Calculated properties

We ran DFT-LDA on Gd-substituted wurtzite Al₀.₈₃Sc₀.₁₇N (16.7% cation-site substitution) (zero stress, one Al₃₂Sc₈Gd₈N₄₈ special quasirandom structure (SQS), single-domain) (remark: not checked against measurements) and found that its stiffness coefficient C11 is 269 GPa, its stiffness coefficient C12 is 146 GPa, its stiffness coefficient C13 is 129 GPa, its stiffness coefficient C33 is 218 GPa and its stiffness coefficient C44 is 82 GPa.
When polar orthorhombic (Pca21) HfO2 with Ti on 6.25% of the cation sites (stress-free, one quasi-random Hf30Ti2O64 cell, single domain, axis 1 the long one and 3 along the polarization as counted from fluorite) is calculated with HSE (remark: not checked against measurements), the stiffness coefficient C11 is 300 GPa, the stiffness coefficient C22 is 401 GPa, the stiffness coefficient C33 is 396 GPa, the stiffness coefficient C23 is 116 GPa, the stiffness coefficient C13 is 68 GPa and the stiffness coefficient C12 is 105 GPa.